{"compound": "SrCu5", "space_group": "F-43m", "method": "mBEEF", "density of states within about 0.2 eV of the Fermi level [states/eV per atom]": 0.555}